Computed values

Crystal & Symmetry & Case & Theory & Remark & Result \\
\hline
gaseous AlMe2(dmae) & - & name: (2-dimethylaminoethoxo)dimethylaluminium & ωB97X-D3(BJ) & - & Hirshfeld charge on Al 0.46 e; Hirshfeld charge q(CH3) of each methyl ligand -0.24 e; Hirshfeld charge on the 2-dimethylaminoethoxo ligand 0.00 e \\
first transition state in the aqueous cleavage of the Si-N bond of Si(OH)3-NHCH3 (a cluster model of SiCN) by acid hydrolysis with H3O⁺ & - & 3 further explicit waters, etchant at 1 mol/L, associative path; at this point: Si-O forms & ωB97M-V/SMD//B3LYP-D4 & - & Si-N Wiberg bond order (bond to the leaving group) 0.50; q_IAO(central Si) 1.88 e; q_IAO(leaving N) -0.63 e; Si-O Wiberg bond order (forming bond) 0.22 \\
a-Si3N4 slab terminated by NH2 (4.3 nm⁻²) and NH (4.3 nm⁻²) & - & TiI4 adsorbed, lateral cell area: 1.16 nm² & transition-state theory on HSE06-D3(BJ)//r2SCAN+rVV10 & not checked against measurements; one patch of a glass that a learned potential made; the slab has a lower form & activation energy for molecular desorption from the Arrhenius equation at 250 °C 1.74 eV; log10 of the rate constant for non-dissociative desorption in s⁻¹ at 150 °C -2.8; log10 of the rate constant for non-dissociative desorption in s⁻¹ at 250 °C 1.1; log10 of the rate constant for non-dissociative desorption in s⁻¹ at 350 °C 3.8; log10 of the rate constant for non-dissociative desorption in s⁻¹ at 450 °C 5.7 \\
Si(100)-(2×1) slab fully F-capped at the dimers, one F per dimer atom & - & etch step (*Ge)SiF3 + HF(g) → *GeH + SiF4(g) (HF breaking the last Si-Ge back bond; once the site has reacted with 2 F2; Ge in place of two of the site's Si neighbours), lateral cell area of 1.18 nm² & r2SCAN+rVV10 & - & ZPE correction to E_ads before reaction 0.07 eV \\
bare W(110) as against amorphous SiO2 with 4.1 × 10¹⁴ OH/cm² & - & initial uptake of bis(diethylamino)silane with no inhibitor, precursor supplied at 10 Pa & transition-state theory on optB88-vdW//r2SCAN+rVV10 (no better than guessing on published processes) & r2SCAN+rVV10 missed its lab check on sticking probabilities; first steps on ideal surfaces, not a film's selectivity; one patch of a glass that a learned potential made; the reference surface relaxed to a lower form; the slab has a lower form; this approach missed its lab check on selectivity; uptake on W(110) may be too high & log10 of the ratio of the uptake rate on W(110) to that on SiO2 at 150 °C 0.0; log10 of the ratio of the uptake rate on W(110) to that on SiO2 at 250 °C 0.0; log10 of the ratio of the uptake rate on W(110) to that on SiO2 at 350 °C 0.3 \\
bare Ir(111) & - & C atom (in C14H17Ru; bonded to 3 H and C; 3.3 Å above the adsorbate-free surface's top heavy atom) of reacted Ru(EtCp)2 (split into C14H17Ru (on Ir) and H (on Ir)), coverage 0.98 per nm² & RPBE ΔSCF on r2SCAN+rVV10 geometries & its lab check passed, but had no case like this; other products may be lower & C 1s XPS peak position on a Fermi-referenced binding-energy scale calibrated with one measured line 284.33 eV \\
isolated neutral Ru–Ru atom pair & - & lowest-energy electronic solution found, vs. two non-interacting atoms & scalar-relativistic r2SCAN & not checked against measurements & two-body interaction energy at 0.7 Å separation 929.1 eV; two-body interaction energy at 0.8 Å separation 536.7 eV; two-body interaction energy at 0.9 Å separation 311.3 eV; two-body interaction energy at 1 Å separation 183.7 eV; two-body interaction energy at 1.1 Å separation 108.9 eV; two-body interaction energy at 1.2 Å separation 63.80 eV \\
bare W(110) & - & reaction F* + BF2* → BF3 (ligand's removal by a reducing agent's fragment; following BF3 → BF2* + F*; the grafted B is bonded to two W of the surface), 1.13 nm² cell & rev-vdW-DF2//r2SCAN+rVV10 & not checked against measurements; a higher saddle may lie on the way & ΔE‡_overall, largest rise from any state to a subsequent one, desorption step included 0.61 eV \\
aqueous cleavage of the Al-O bond of [AlF2(H2O)3-OH2]⁺ by water & - & water exchange in pure water, 3 additional explicit water molecules & PBE0-D3(BJ)/SMD//B3LYP-D4 & this method missed its lab check; ωB97M-V's barriers on metals are below measured ones & Δ‡G at 25 °C (greatest increase from the reactants or any preceding local minimum) 30.3 kJ mol⁻¹; log10(k_Eyring/s⁻¹) per bond at 25 °C in pure water 7.5 \\
a-SiO2 (4.1 Si-CH3/nm²) & - & Cl atom (bonded to Si of the surface) of reacted ZrCl4 (split into Cl3Zr (on O) and Cl (on Si)), surface coverage 0.69 nm⁻² & r2SCAN ΔSCF on r2SCAN+rVV10 geometries & not checked against measurements; one small patch, and a learned potential made the glass; other products may be lower & Cl 2p3/2 binding energy minus that of Cl bonded to Zr in gaseous ZrCl4 -1.29 eV; Cl 2p3/2 CLS in the initial-state approximation, relative to Cl bonded to Zr in isolated ZrCl4 molecules -0.91 eV; Cl 2p3/2 BE shift due to final-state effects, referenced to Cl bound to Zr in ZrCl4 vapor -0.38 eV \\
V_O–2H complex near the interface of a-HfO2 on a-InGaZn4O7 & - & 1.8 Å into the a-InGaZn4O7 from interface 1 & r²SCAN & one site in one model; shallow levels aren't counted; the passivant doesn't stay bonded at the defect & q for E_VBM ≤ EF ≤ E_CBM in a-InGaZn4O7 4 e \\
gaseous GaMeI & - & name: iodo(methyl)gallium & binary-encounter-Bethe (BEB) theory on Hartree-Fock orbitals with an ωB97M-V threshold & not checked against measurements & total electron-impact ionization cross section Q_ion(8 eV) 0.0418 Å²; total electron-impact ionization cross section Q_ion(10 eV) 0.370 Å²; total electron-impact ionization cross section Q_ion(12 eV) 1.57 Å²; total electron-impact ionization cross section Q_ion(15 eV) 3.40 Å²; total electron-impact ionization cross section Q_ion(20 eV) 6.22 Å²; total electron-impact ionization cross section Q_ion(30 eV) 9.43 Å² \\
vapor-phase conversion of TaBr5 and Si2H6 into TaHBr4 and SiH3SiH2Br by exchange of ligands & - & - & ωB97X-D3(BJ) & - & activation entropy ΔS‡ at 298 K and 1 bar for the singlet pathway from isolated reactants -163.0 J/(mol K); zero-point energy correction to the activation enthalpy from separated reactants (singlet pathway) 5.1 kJ mol⁻¹ \\
boron nitride & F-43m & diffusion of the P_N-v_N complex, path: the lowest for long-range travel, charge +1 & r²SCAN & not checked against measurements & E_mig 7.23 eV; migration volume (positive if pressure raises the barrier) 3.7 Å3; dE_m/dε for in-plane biaxial strain, (001) plane (ε > 0 in tension, min. over orientations) -384 meV/%; highest slope of migration energy vs. tensile biaxial strain in the (001) plane among hop orientations 238 meV/%; min. dE_m/dε over orientations (uniaxial stress ∥ [110], tensile ε > 0) -251 meV/%; maximum strain derivative of the migration barrier over orientations, uniaxial stress along [110] (tensile strain positive) 160 meV/% \\
indium gallium oxide (amorphous, 3 In per 1 Ga) & - & O atom (bonded to 2 In and 1 Ga; to 3 In and 1 Ga without the defect; 1.94 Å from the defect) at an O vacancy (charge +2; the missing O was bonded to 4 In; nearest metals In at 2.0 Å, In at 2.2 Å, In at 2.3 Å, In at 3.0 Å and Ga at 3.2 Å) & r²SCAN & such values missed their lab check; a learned potential made the glass & ¹⁷O QCC (C_Q) 3.63 MHz; asymmetry parameter η of the electric field gradient tensor 0.48 \\
adlayer of Me-amd on Si-terminated IrSi(011) (axes b < a < c) & - & 1.57 nm² cell, Me-amd: N,N'-dimethylacetamidinate & RPBE//rev-vdW-DF2 & not checked against measurements & mean formation energy per adsorbate at 0.6 per nm², referenced to CH4(g), NH3(g) and H2(g) 4.25 eV; mean formation energy per adsorbate at 1.3 per nm², referenced to CH4(g), NH3(g) and H2(g) 4.33 eV; mean formation energy per adsorbate at 1.9 per nm², referenced to CH4(g), NH3(g) and H2(g) 4.49 eV; mean formation energy per adsorbate at 2.5 per nm², referenced to CH4(g), NH3(g) and H2(g) 4.59 eV; mean formation energy per adsorbate at 3.2 per nm², referenced to CH4(g), NH3(g) and H2(g) 5.13 eV; mean formation energy per adsorbate at 3.8 per nm², referenced to CH4(g), NH3(g) and H2(g) 5.63 eV \\
HNMe2 adsorbed on bare bixbyite In2O3(111) & - & molecularly adsorbed at 0.56 per nm² & HSE06-D3//r2SCAN+rVV10 & - & Ead (negative values indicate attraction to the surface) -1.39 eV \\
GeOsTi & Ima2 & at the r2SCAN equilibrium geometry, lattice constants ordered c < a < b & PBEsol + Boltzmann transport with a constant relaxation time & the same calculation in r2SCAN missed its lab check on Hall coefficients for a constant mean free path; the mean Hall coefficient's sign depends on the scattering that is assumed; so anisotropic that a polycrystal's value can lie far from the mean & ordinary low-field Hall coefficient RH for B ∥ a at 295 K (negative for electrons) -7.75 ×10⁻¹⁰ m³/C; 295 K ordinary Hall coeff. (low field, B along b, − for electrons, + for holes) 3.93 ×10⁻¹⁰ m³/C; RH (ordinary, B → 0, B ∥ c, T = 295 K, negative if electron-like) -3.88 ×10⁻¹⁰ m³/C; ordinary Hall effect (OHE) coefficient averaged over orientations at 295 K (weak field, negative for electrons) -2.57 ×10⁻¹⁰ m³/C \\
CuAl2 & I4/mcm & Ge migration by the vacancy mechanism, on Al's site, paired with a vacancy of Al & RPBE on r2SCAN geometries & not checked against measurements; activation energies built on it missed their lab check & diffusion barrier along [001] 0.62 eV; upper estimate of the hopping barrier for two-dimensional migration within the (110) plane 0.71 eV; Em (3D), upper bound 0.94 eV; highest transition-state energy among the impurity hops, referenced to the ground-state impurity–vacancy complex 0.62 eV \\
Ni substituting for one Si atom at a depth of 4.1 Å in Si-terminated NbSi2(10-12) & - & - & r2SCAN+rVV10 on rescaled rev-vdW-DF2 geometries & the same calculation in rev-vdW-DF2 missed its lab check on pure metals & ΔE_subst with ferromagnetic Ni(s) as source and Si(s) as sink 1.45 eV \\
cleavage of the Al–O bond by H3PO4 in water for the AlF2(H2O)-OAl(OH)2(H2O) cluster model of Al2O3 & - & microsolvated by 3 extra waters, 1 mol/L etchant, metal binds the entering ligand first & r2SCAN-D4/SMD//B3LYP-D4 & this method missed its lab check; includes the metal's uptake of water; the metal may hold too few waters; forms with a further bridge, which can be much lower, were left out & free energy of the pre-reaction complex with respect to the isolated reactants at 25 °C -27.5 kJ mol⁻¹; G(TS1) − G(separated reactants) for Al–O formation at 25 °C -12.6 kJ mol⁻¹; free energy at 25 °C of the intermediate with the bond unbroken and a new non-aqua ligand on the metal centre, relative to the isolated reactants -54.6 kJ mol⁻¹; Gibbs energy at 25 °C of the second transition state, where the aluminum–oxygen bond breaks, referenced to infinitely separated reactants -21.4 kJ mol⁻¹; relative Gibbs energy of the post-reaction complex (25 °C, separated reactants as zero) -45.4 kJ mol⁻¹ \\
the gas-phase reaction GeMe3(NSi2H6) → GeMe3 + NSi2H6 & - & NSi2H6: disilylamido & r2SCAN-D4//PBE0-D3(BJ) & not checked against measurements & bond dissociation enthalpy (BDE) at 298 K 378.1 kJ mol⁻¹ \\
one gold atom on an unsupported 1H-phase NbS2 monolayer with one sulfur vacancy on the upper side & - & adsorbed from below & rev-vdW-DF2 & the same calculation in r2SCAN+rVV10 missed its lab check & height relative to the layer mid-plane (negative below) -1.85 Å \\
wurtzite GaN & P63mc & B on Ga's site next to a vacancy of N, charge +3, atom: B with 3 N at 1.52 to 1.53 Å, part of the defect & PBEsol ΔSCF on r2SCAN geometries & such values missed their lab check, which had only other elements & B 1s core-level shift with respect to B_Ga in the 0 charge state 0.83 eV \\
peroxide state of self-trapped holes (charge +2) in amorphous In-Zn oxide with cation ratio In:Zn = 1:2 & - & charge +2, as a peroxide ion, with O bonded to Zn at 2.06 Å, In at 2.21 Å, In at 2.49 Å, and O bonded to Zn at 1.99 Å, In at 2.16 Å & r²SCAN & a learned potential made the glass; the holes would rather be in the valence band & d(O–O) 1.522 Å; harmonic wavenumber of the highest localised defect vibration (host immobilised) 815 cm-1; average Bader effective charge of the O in question -0.73 e \\
the gas-phase reaction Si(SiMe3)(NMe2)3 → Si(NMe2)3 + SiMe3 & - & - & a collision-limit estimate on CCSD(T)//PBE0-D3(BJ) & not checked against measurements & upper bound on log10(k∞/s⁻¹) at 200 °C -16.1; upper bound on log10(k∞/s⁻¹) at 300 °C -9.8; upper bound on log10(k∞/s⁻¹) at 400 °C -5.4 \\
Na atom occupying an Cu site in amorphous Cu50Ta50 & - & avg. over sites & RPBE on r2SCAN geometries & not checked against measurements; a learned potential made the glass; only 1 site gave a value; sites were chosen for an easy hop of the host's atom & hopping barrier to a neighbouring vacant Cu site 0.37 eV \\
4H-carborundum & - & F atom occupying a C lattice site, 4H polytype, charge +2, spin 1/2, on the quasi-cubic site of C, about Cs symmetry, nucleus: Si with 4 C at 1.87 to 1.89 Å, 3.08 Å from the atom with the most spin & DD-PBE0 on HSE06 geometries & this charge is never the stable one & local spin population from Voronoi analysis 0.010 electrons \\
a free-standing (001) film of 6 cation layers cut from tetragonal (P42/nmc) HfO2 & - & indexed on a 3.6 × 3.6 × 5.2 Å cell, at +3% biaxial strain, bare, held to its symmetry & LDA on r2SCAN+rVV10 geometries & not checked against measurements & energy of the equally strained parent crystal relative to the unstrained bulk monoclinic (P21/c) phase 277.2 meV per cation \\
Cu_2/1T-SnS2 (monolayer) & - & non-reacted adsorption configuration & HSE06+D3(BJ)//r2SCAN+rVV10 & the same calculation in r2SCAN+rVV10 missed its lab check; a much lower form may have been missed; the flat form isn't level & energy of the heaped or upright form less the flat-lying form 1.93 eV \\
InFI + I channel of gas-phase InFI2 dissociation & - & - & B2GP-PLYP-D3(BJ)//ωB97X-D3(BJ) & not checked against measurements & ΔE_diss(0 K) 2.58 eV \\
β-gallium sesquioxide & C2/m & B interstitial defect & r²SCAN & this charge state isn't settled & Q_Bader(B), q = +3 2.40 e; Q_Bader(B), q = +1 1.38 e \\